Calculated properties

[r²SCAN] wurtzite boron phosphide [P6_3mc]: average electron effective mass = 0.34 m_0 [experimental value: BP (zincblende, F-43m): electron mass 0.67 m_e (300 K)]
[r²SCAN] Pb3Se2Br2 [R-3m]: average electron effective mass = 0.28 m_0